Crystal, Case, Method, Remark, log10 of the HPL rate constant k∞ in s⁻¹ at 200 °C, log10 of the HPL rate constant k∞ in s⁻¹ at 300 °C, log10 of the HPL rate constant k∞ in s⁻¹ at 400 °C
gas-phase reaction AlMe2(NEtMe) → AlMe2(NHMe) + C2H4, -, transition-state theory on PBE0-D3(BJ)//ωB97M-V, not checked against measurements, -18.4, -12.8, -8.8
the gas-phase reaction SiF3(NHtBu) → SiF3(NH2) + Me2C=CH2, -, transition-state theory on CCSD(T)//PBE0-D3(BJ), not checked against measurements, -18.5, -12.9, -8.9
gas-phase reaction TiCp(OtBu)3 → TiCp(OH)(OtBu)2 + Me2C=CH2, -, transition-state theory on ωB97M(2)//PBE0-D3(BJ), not checked against measurements, -11.5, -7.0, -3.9
the gas-phase reaction AlH2(NH2) → AlH + NH3, -, transition-state theory on r²SCAN-D4//PBE0-D3(BJ), not checked against measurements; the program warned about an electronic state, -17.5, -12.1, -8.2
gas-phase reaction V(NtBu)(OiPr)3 → V(NtBu)(OH)(OiPr)2 + propene, -, transition-state theory on ωB97M(2)//PBE0-D3(BJ), not checked against measurements, -14.4, -9.4, -5.8
gas-phase reaction As(NEt2)3 → As(NHEt)(NEt2)2 + C2H4, -, transition-state theory on ωB97M(2)//PBE0-D3(BJ), not checked against measurements, -16.3, -11.1, -7.4
the gas-phase reaction Ca(OEt)2 → CaH(OEt) + MeCHO, -, transition-state theory on ωB97M(2)//PBE0-D3(BJ), not checked against measurements; the saddle lies below the separated products, -5.8, -1.4, 1.6
gas-phase reaction SiMe3(NiPr2) → SiMe3(NHiPr) + propene, -, transition-state theory on CCSD(T)//PBE0-D3(BJ), not checked against measurements, -18.2, -12.7, -8.9
gas-phase reaction Zr(NMe2)3(StBu) → Zr(NMe2)3(SH) + Me2C=CH2, -, transition-state theory on ωB97M-V, not checked against measurements, -11.0, -6.6, -3.5
gas-phase reaction AlH2(iPr) → AlH3 + propene, -, transition-state theory on r²SCAN-D4//PBE0-D3(BJ), not checked against measurements; the saddle lies below the separated products, 2.1, 3.9, 5.3
gas-phase reaction SeHF → Se + HF, -, transition-state theory on CCSD(T)//PBE0-D3(BJ), not checked against measurements; the products need a change of spin, -8.9, -5.0, -2.2
gas-phase reaction SiF3(O2CH) → SiHF3 + CO2, -, transition-state theory on PBE0-D3(BJ), not checked against measurements, -11.6, -7.3, -4.3
the gas-phase reaction GaMe2(NEt2) → GaHMe2 + EtN=CHMe, -, transition-state theory on ωB97M(2)//PBE0-D3(BJ), not checked against measurements, -4.0, -0.9, 1.2
gas-phase reaction La(nPr)3 → LaH(nPr)2 + propene, -, transition-state theory on PBE0-D3(BJ), not checked against measurements; the saddle lies below the separated products, 4.5, 6.2, 7.3
gas-phase reaction Sb(iBu)3 → SbH(iBu)2 + Me2C=CH2, -, transition-state theory on r²SCAN-D4//PBE0-D3(BJ), not checked against measurements, -11.5, -7.0, -3.8
gas-phase reaction ZrCl3(NEtMe) → ZrCl3(NHMe) + C2H4, -, transition-state theory on ωB97M(2)//PBE0-D3(BJ), not checked against measurements, -21.0, -14.9, -10.6
the gas-phase reaction GeCl3(NHiPr) → GeCl3(NH2) + propene, -, transition-state theory on CCSD(T)//PBE0-D3(BJ), not checked against measurements, -18.6, -13.0, -9.0
gas-phase reaction ZnMe(nBu) → ZnHMe + C4H8, C4H8: 1-butene, transition-state theory on ωB97M(2)//PBE0-D3(BJ), not checked against measurements, -7.8, -4.2, -1.6
gas-phase reaction Zr(NMe2)3(NiPr2) → Zr(NHiPr)(NMe2)3 + propene, -, transition-state theory on r²SCAN-D4//PBE0-D3(BJ), not checked against measurements, -16.8, -11.5, -7.8
the gas-phase reaction Sr(NEtMe)2 → SrH(NEtMe) + MeN=CHMe, -, transition-state theory on CCSD(T)//PBE0-D3(BJ), not checked against measurements; the saddle lies below the separated products, 2.5, 5.6, 7.1
gas-phase reaction GeMe3(OiPr) → GeHMe3 + Me2CO, -, transition-state theory on PBE0-D3(BJ), not checked against measurements, -13.9, -9.2, -5.9
gas-phase reaction Si(nPr)(OMe)3 → SiH(OMe)3 + propene, -, transition-state theory on ωB97M-V//PBE0-D3(BJ), not checked against measurements, -23.6, -17.2, -12.7
gas-phase reaction Ta(NtBu)(OiPr)3 → Ta(NtBu)(OH)(OiPr)2 + propene, -, transition-state theory on ωB97M-V//PBE0-D3(BJ), not checked against measurements, -14.3, -9.3, -5.8
the gas-phase reaction Hf(tBu)Cl3 → HfHCl3 + Me2C=CH2, -, transition-state theory on PBE0-D3(BJ), not checked against measurements, -1.1, 1.4, 3.3